With ensemble Monte Carlo (on r²SCAN's valleys corrected by HSE06), we obtain for Li3Be2ZnAs3 in P3m1, No. 156 (bands: hse06, direction: fastest, kelvin: 300, field: 100, length: 50) an electron v_d,max of 1.51 10⁷ cm/s, an E-field to attain 90% of max. electron velocity of 81 kV/cm, an electron velocity roll-off from the peak field E_p to 2E_p of 12 %, an electron drift velocity at 100 kV/cm of 1.45 10⁷ cm/s, an average electron energy at 100 kV/cm of 0.147 eV and an electron ⟨v⟩ over the first 50 nm travelled at F = 100 kV/cm of 1.46 10⁷ cm/s.
Calculations on a (102) slab of Y4Co3Ga16 in P4/mmm, No. 123 (NSP calculation) with r2SCAN yield a surface formation energy of 1.34 J/m^2.
Calculations on RhTe2 in Pnma, No. 62 with PBEsol yield a product of bulk resistivity and electron mean free path of 34.6 10⁻¹⁶ Ω m², a ρλ along the best axis of 20.0 10⁻¹⁶ Ω m², a resistivity–mean free path product along the least favorable axis of 74.5 10⁻¹⁶ Ω m² and a spin polarization of the current (negative for minority spin) of 0.00 %.
Calculations on pyrite-type CdSe2 in Pa-3, No. 205 (temperature: 300) with Boltzmann equation in r²SCAN+rVV10 yield a direction-averaged lattice contribution to the thermal conductivity at 300 K from Boltzmann transport theory at the r2SCAN level of 1.70 W/m·K, a smallest eigenvalue of the κ_L tensor at 300 K (r2SCAN-BTE) of 1.70 W/m·K, a κ_L anisotropy (max/min) at 300 K from the r²SCAN phonon BTE of 1.00, a mean ratio of phonon line width to phonon frequency at 300 K (DFT-BTE, r2SCAN) of 4.52 % and a fraction of the phonon thermal conductivity carried by interband tunneling at 300 K (r2SCAN BTE) of 13.16 %.
Calculations on PbV2O6 in C2/m, No. 12 with r²SCAN+U yield a G-modulus of 21 GPa and an E of 51 GPa.
With r2SCAN, we obtain for Al2CTe in P4_12_12, No. 92 an E_form of -0.25 eV atom⁻¹.
Calculations on TlBaMg3V3O12 in C2/c, No. 15 with r2SCAN yield a ρ of 4.80 g/cm^3, a signed distance to the hull of all other phases (positive above) of 51 meV per atom and an E_coh per atom of 5.58 eV atom⁻¹.
Calculations on LuScAl2O6 in Pmc2_1, No. 26 with r²SCANh yield a magnetization M of 0.00 μ_B/atom.
Calculations on ordered BeSe0.5S0.5 in I-42d, No. 122 with r²SCAN+rVV10 yield a V/N of 15.6 Å³ per atom.
With PBEsol, we obtain for Hg2Ta3Se6 in P3m1, No. 156 a calculated bandgap energy of 0.00 eV.
Calculations on MgBeS2 in Pna2_1, No. 33 with r2SCAN yield a ρ of 2.22 g/cm^3, a signed distance to the hull of all other phases (positive above) of 55 meV per atom and an E_coh per atom of 4.25 eV atom⁻¹.
With r2SCAN, we obtain for Ti4FeSb2 in I4/mcm, No. 140 an E_form of -0.46 eV atom⁻¹.
Calculations on the (100) surface of Tl2LaBr5 in Pnma with r²SCAN+rVV10 yield a surface formation energy of 0.26 J/m^2.
With r2SCAN, we obtain for CdAlSiAs3 in P3_1, No. 144 a ρ of 4.59 g/cm^3, a signed distance to the hull of all other phases (positive above) of 30 meV per atom and an E_coh per atom of 3.30 eV atom⁻¹.
With r2SCAN, we obtain for NaIO3 in R3c, No. 161 a largest squared coupling factor of the longitudinal thickness mode of 24.3 %, a maximum longitudinal piezoelectric coefficient d_33 of 24.3 pC/N, a maximum longitudinal piezoelectric stress coefficient of 1.02 C m⁻², a largest thin-film transverse piezoelectric coefficient e31,f of 0.31 C m⁻², a highest longitudinal piezoelectric g constant of 275.5 mV m/N and a maximum energy harvesting figure of merit e31,f²/ε of 1.3 GPa.
With r²SCAN+rVV10, we obtain for Cd4BeTe5 in I-4, No. 82 a V/N of 31.7 Å³ per atom.